Calculated properties

We ran r2SCAN with HSE06's shift on amorphous silicon magnesium aluminum oxide (Si₀.₅₆Mg₀.₃₂Al₀.₁₂O₁.₆₂) (remark: a learned potential made the glass) and found that its calculated Tauc gap is 6.00 eV and its refractive index at 633 nm is 1.566.

When amorphous yttrium hafnium oxide (Y₀.₆Hf₀.₄O₁.₇) is calculated with r2SCAN with HSE06's shift (remark: a learned potential made the glass), the calculated Tauc gap is 5.40 eV and the refractive index at 633 nm is 2.038.

We ran r2SCAN with HSE06's shift on amorphous HZO (Hf:Zr = 83:17) (remark: a learned potential made the glass) and found that its calculated Tauc gap is 5.30 eV and its refractive index at 633 nm is 2.105.

When amorphous GeSbSe₂ is calculated with r2SCAN with HSE06's shift (remark: a learned potential made the glass; this method failed a lab check: Tauc gap, between like materials), the calculated Tauc gap is 0.912 eV.

When amorphous Sb₆TeSe₃ is calculated with r2SCAN with HSE06's shift (remark: a learned potential made the glass; this method failed a lab check: Tauc gap, between like materials), the calculated Tauc gap is 0.394 eV.

We ran r2SCAN with HSE06's shift on amorphous silicon calcium oxide (Si₀.₅₁Ca₀.₄₉O₁.₅₁) (remark: a learned potential made the glass) and found that its calculated Tauc gap is 6.29 eV and its refractive index at 633 nm is 1.644.

We ran r2SCAN with HSE06's shift on amorphous SiAlCaON (23.8 at.% Si, 11.5 at.% Al, 1.9 at.% Ca, 55.3 at.% O and 7.5 at.% N) (remark: a learned potential made the glass) and found that its calculated Tauc gap is 6.13 eV and its refractive index at 633 nm is 1.611.

We ran r2SCAN with HSE06's shift on amorphous hafnium lanthanum tantalum oxide (Hf₀.₅₈La₀.₂₃Ta₀.₁₉O₁.₉₈) (remark: a learned potential made the glass) and found that its calculated Tauc gap is 5.20 eV and its refractive index at 633 nm is 2.084.

We ran r2SCAN with HSE06's shift on amorphous lanthanum aluminum tellurium oxide (La₀.₅₈Al₀.₀₈Te₀.₃₄O₁.₆₇) (remark: a learned potential made the glass) and found that its calculated Tauc gap is 3.82 eV and its refractive index at 633 nm is 2.032.

We ran r2SCAN with HSE06's shift on amorphous bismuth tungsten oxide (Bi₀.₆₃W₀.₃₇O₂.₀₅₅) (remark: a learned potential made the glass) and found that its calculated Tauc gap is 3.74 eV and its refractive index at 633 nm is 2.139.

We ran r2SCAN with HSE06's shift on amorphous Te-Sb-S (35 at.% Sb and 11 at.% S, balance Te) (remark: a learned potential made the glass; this method failed a lab check: Tauc gap, between like materials) and found that its calculated Tauc gap is 0.732 eV.

We ran r2SCAN with HSE06's shift on amorphous Ba39Si38La23 oxide (remark: a learned potential made the glass) and found that its calculated Tauc gap is 5.67 eV and its refractive index at 633 nm is 1.775.

We ran r2SCAN with HSE06's shift on amorphous hafnium lanthanum zirconium oxide (Hf₀.₅₇La₀.₃₇Zr₀.₀₆O₁.₈₁₅) (remark: a learned potential made the glass) and found that its calculated Tauc gap is 5.39 eV and its refractive index at 633 nm is 2.071.

We ran r2SCAN with HSE06's shift on amorphous Hf-Zr-Si-O (cation ratio Hf:Zr:Si = 56:28:16) (remark: a learned potential made the glass) and found that its calculated Tauc gap is 5.38 eV and its refractive index at 633 nm is 2.032.

We ran r2SCAN with HSE06's shift on amorphous hafnium tantalum zirconium oxide (Hf₀.₈Ta₀.₁₅Zr₀.₀₅O₂.₀₇₅) (remark: a learned potential made the glass) and found that its calculated Tauc gap is 5.15 eV and its refractive index at 633 nm is 2.119.

When amorphous Se-As-Sb (23 at.% As and 19 at.% Sb, balance Se) is calculated with r2SCAN with HSE06's shift (remark: a learned potential made the glass; this method failed a lab check: Tauc gap, between like materials), the calculated Tauc gap is 1.42 eV.

We ran r2SCAN with HSE06's shift on amorphous tantalum silicon titanium hafnium oxide (Ta₀.₅₈Si₀.₁₉Ti₀.₁₆Hf₀.₀₇O₂.₂₉) (remark: a learned potential made the glass) and found that its calculated Tauc gap is 4.52 eV and its refractive index at 633 nm is 2.002.

When amorphous Hf-Si-Zr-O (cation ratio Hf:Si:Zr = 71:16:13) is calculated with r2SCAN with HSE06's shift (remark: a learned potential made the glass), the calculated Tauc gap is 5.49 eV and the refractive index at 633 nm is 2.001.

When amorphous tantalum hafnium titanium yttrium oxide (Ta₀.₅Hf₀.₂₂Ti₀.₁₈Y₀.₁O₂.₂) is calculated with r2SCAN with HSE06's shift (remark: a learned potential made the glass), the calculated Tauc gap is 4.37 eV and the refractive index at 633 nm is 2.130.

We ran r2SCAN with HSE06's shift on amorphous aluminum hafnium scandium tantalum oxide (Al₀.₄₃Hf₀.₄₁Sc₀.₁₁Ta₀.₀₅O₁.₇₅₅) (remark: a learned potential made the glass) and found that its calculated Tauc gap is 5.27 eV and its refractive index at 633 nm is 1.955.

We ran r2SCAN with HSE06's shift on amorphous Se-Sb-As-Si (31 at.% Sb, 6 at.% As and 6 at.% Si, balance Se) (remark: a learned potential made the glass; this method failed a lab check: Tauc gap, between like materials) and found that its calculated Tauc gap is 1.46 eV.

We ran r2SCAN with HSE06's shift on amorphous hafnium zirconium strontium oxide (Hf₀.₆Zr₀.₃₃Sr₀.₀₇O₁.₉₃) (remark: a learned potential made the glass) and found that its calculated Tauc gap is 5.24 eV and its refractive index at 633 nm is 2.099.

We ran r2SCAN with HSE06's shift on amorphous silicon boron oxide (Si₀.₈₃B₀.₁₇O₁.₉₁₅) (remark: a learned potential made the glass) and found that its calculated Tauc gap is 8.33 eV and its refractive index at 633 nm is 1.472.

When amorphous SiAlON (21.4 at.% Si, 19 at.% Al, 36.4 at.% O and 23.3 at.% N) is calculated with r2SCAN with HSE06's shift (remark: a learned potential made the glass), the calculated Tauc gap is 5.23 eV and the refractive index at 633 nm is 1.786.